Crystal, Case, Functional, Remark, Result
gas-phase reaction MgCl(NCO) → MgCl + NCO, -, r²SCAN-D4//PBE0-D3(BJ), not checked against measurements, BDE_298 440.6 kJ/mol
gas-phase reaction InH2(vinyl) → InH2 + vinyl, -, r²SCAN-D4//PBE0-D3(BJ), not checked against measurements, BDE_298 275.9 kJ/mol
gas-phase reaction SiH2(OH2) → SiH2 + H2O, -, CCSD(T)//PBE0-D3(BJ), not checked against measurements, BDE_298 54.5 kJ/mol
the gas-phase reaction Ge(iBu)Cl3 → GeCl3 + iBu, -, PBE0-D3(BJ), -, "BDE_298 310.1 kJ/mol; ΔS(298 K, 1 bar) for the reaction 194 J/(mol K)"
gas-phase reaction GeCl4(OH2) → GeCl4 + H2O, -, r²SCAN-D4//PBE0-D3(BJ), not checked against measurements; a ligand is only loosely held, BDE_298 6.5 kJ/mol
the gas-phase reaction GaCl2 → GaCl + Cl, -, r²SCAN-D4//PBE0-D3(BJ), not checked against measurements, BDE_298 218.3 kJ/mol
gas-phase reaction Nb(OtBu)5 → Nb(OtBu)4 + OtBu, -, PBE0-D3(BJ), not checked against measurements, "BDE_298 338.5 kJ/mol; ΔS(298 K, 1 bar) for the reaction 203 J/(mol K)"
gas-phase reaction GeH3I → GeH2I + H, -, CCSD(T)//PBE0-D3(BJ), -, BDE_298 343.6 kJ/mol
the gas-phase reaction Mo(CO)5(PH3) → Mo(CO)5 + PH3, -, CCSD(T)//PBE0-D3(BJ), -, BDE_298 143.0 kJ/mol
the gas-phase reaction TeMe(NH2) → TeMe + NH2, -, ωB97M(2)//PBE0-D3(BJ), not checked against measurements; spin-orbit coupling is treated only roughly, BDE_298 223.8 kJ/mol
the gas-phase reaction SiF3(OSiMe3) → SiF3 + OSiMe3, -, CCSD(T)//PBE0-D3(BJ), not checked against measurements, BDE_298 617.8 kJ/mol
the gas-phase reaction Zn(nacnac)2 → Zn(nacnac) + nacnac, "nacnac: N,N'-dimethyl-2,4-pentanediiminato", r²SCAN-D4//PBE0-D3(BJ), not checked against measurements, BDE_298 388.5 kJ/mol
gas-phase reaction SbH2Br → SbH2 + Br, -, PBE0-D3(BJ), -, "BDE_298 266.9 kJ/mol; ΔS(298 K, 1 bar) for the reaction 119 J/(mol K)"
the gas-phase reaction AuCl(PF3) → AuCl + PF3, -, CCSD(T)//PBE0-D3(BJ), -, BDE_298 225.3 kJ/mol
gas-phase reaction ZrCl4(NH2Me) → ZrCl4 + MeNH2, -, r²SCAN-D4//PBE0-D3(BJ), not checked against measurements, BDE_298 101.1 kJ/mol
gas-phase reaction Al(NHtBu)3 → Al(NHtBu)2 + NHtBu, -, ωB97M-V//PBE0-D3(BJ), not checked against measurements, BDE_298 424.5 kJ/mol; Gibbs free energy of reaction at 298 K and 1 bar 360 kJ/mol; Gibbs free energy of reaction at 500 K and 1 bar 314 kJ/mol; Gibbs free energy of reaction at 700 K and 1 bar 268 kJ/mol
gas-phase reaction AsCl2(SMe) → AsCl2 + SMe, -, ωB97M(2)//PBE0-D3(BJ), not checked against measurements, BDE_298 244.5 kJ/mol
gas-phase reaction Zr(NMe2)3(SMe) → Zr(NMe2)3 + SMe, -, r²SCAN-D4//PBE0-D3(BJ), not checked against measurements, BDE_298 359.4 kJ/mol
gas-phase reaction Ti(NMe2)3(OMe) → Ti(NMe2)2(OMe) + NMe2, -, CCSD(T)//PBE0-D3(BJ), not checked against measurements, BDE_298 338.6 kJ/mol
gas-phase reaction GaCl2(SH) → GaCl2 + SH, -, r²SCAN-D4//PBE0-D3(BJ), not checked against measurements, BDE_298 326.5 kJ/mol
gas-phase reaction Al(CH2tBu)Cl2 → AlCl2 + CH2tBu, -, ωB97M(2)//PBE0-D3(BJ), not checked against measurements, BDE_298 340.7 kJ/mol
gas-phase reaction BMe3(thf) → BMe3 + THF, thf: tetrahydrofuran, r²SCAN-D4//PBE0-D3(BJ), this method missed its lab check, BDE_298 28.9 kJ/mol
gas-phase reaction W(CO)5(PEt3) → W(CO)4(PEt3) + CO, -, PBE0-D3(BJ), this method missed its lab check, "BDE_298 199.5 kJ/mol; ΔS(298 K, 1 bar) for the reaction 160 J/(mol K)"
gas-phase reaction SiH3(NCO) → SiH3 + NCO, -, CCSD(T)//PBE0-D3(BJ), not checked against measurements, BDE_298 479.8 kJ/mol